Ni3GeO5 (P2_1, No. 4) by r2SCAN+U => net magnetic moment μ 0.22 μ_B/atom
Pt4Au5P (Cmmm) by DFT-r2SCAN => net magnetic moment μ 0.00 μ_B/atom
InGa7As8 (F-43m) by DFT-HSE06 => net magnetic moment μ 0.00 μ_B/atom
RuSnSi2As5 (P4mm, No. 99) by r2SCAN+rVV10 => net magnetic moment μ 0.00 μ_B/atom
Tl2HgCd3Te5 (Pm, No. 6) by r2SCAN+rVV10 => net magnetic moment μ 0.00 μ_B/atom
Y2Co2Ru (C2/c, No. 15) by DFT-r2SCAN => net magnetic moment μ 0.00 μ_B/atom
Cu3InAlBi3 (P4/nmm) by r2SCAN+rVV10 => net magnetic moment μ 0.00 μ_B/atom
CaFe4C3 (P4/mmm, No. 123) by DFT-r2SCAN => net magnetic moment μ 0.00 μ_B/atom
Ba2CuZrN3 (P4/nmm, No. 129) by r2SCAN+rVV10 => net magnetic moment μ 0.00 μ_B/atom
Ga2Sn2O5 (Cccm, No. 66) by r2SCAN+rVV10 => net magnetic moment μ 0.00 μ_B/atom
La5Fe2Nb2Si2N7 (I4/mmm, No. 139) by DFT-r2SCAN => net magnetic moment μ 0.00 μ_B/atom
Cs4Au4InBi (I-4, No. 82) by HSEsol => net magnetic moment μ 0.00 μ_B/atom
RuWO6 (P2/m, No. 10) by r2SCAN+rVV10 => net magnetic moment μ 0.00 μ_B/atom
Ni3Pd2Cu3 (P4mm) by DFT-r2SCAN => net magnetic moment μ 0.00 μ_B/atom
SrCr2O4 (Pnma, No. 62) by r2SCAN+U => net magnetic moment μ 0.00 μ_B/atom
NbNiSi (P-62m, No. 189) by DFT-r2SCAN => net magnetic moment μ 0.00 μ_B/atom
lanthanum borate (R3m, No. 160) by DFT-HSE06 => net magnetic moment μ 0.00 μ_B/atom
MoO2F (P4/mmm) by r2SCAN+rVV10 => net magnetic moment μ 0.00 μ_B/atom
CoSiTe4 (P2/c, No. 13) by r2SCAN+rVV10 => net magnetic moment μ 0.00 μ_B/atom
FeAl2Ge (Pmma) by DFT-r2SCAN => net magnetic moment μ 0.00 μ_B/atom
VCrAl4 (C2, No. 5) by DFT-r2SCAN => net magnetic moment μ 0.00 μ_B/atom
MnAlO3(OH) (Pm) by r2SCAN+rVV10 => net magnetic moment μ 0.00 μ_B/atom
ZrCoPd2 (Cm, No. 8) by DFT-r2SCAN (remark: the magnetic order is undecided) => net magnetic moment μ 0.00 μ_B/atom
Sr3AlWN5 (C2/m) by DFT-r2SCAN => net magnetic moment μ 0.00 μ_B/atom
ruthenium dinitride (Pnnm, No. 58) by DFT-r2SCAN => net magnetic moment μ 0.00 μ_B/atom
In2WN2 (P6_3/mmc, No. 194) by DFT-r2SCAN => net magnetic moment μ 0.00 μ_B/atom
Br2O3 (P-1) by r2SCAN+rVV10 => net magnetic moment μ 0.00 μ_B/atom
Al2V2BO8 (P2_1, No. 4) by DFT-HSE06 (remark: the magnetic order is undecided) => net magnetic moment μ 0.23 μ_B/atom
W2Ge (Cmcm, No. 63) by DFT-r2SCAN => net magnetic moment μ 0.00 μ_B/atom
Y2In3N5 (P2/m, No. 10) by DFT-r2SCAN => net magnetic moment μ 0.00 μ_B/atom
As2TeS2 (Pnma, No. 62) by r2SCAN+rVV10 => net magnetic moment μ 0.00 μ_B/atom
Fr4Sr3CaBi4 (P-42m, No. 111) by r2SCAN+rVV10 => net magnetic moment μ 0.00 μ_B/atom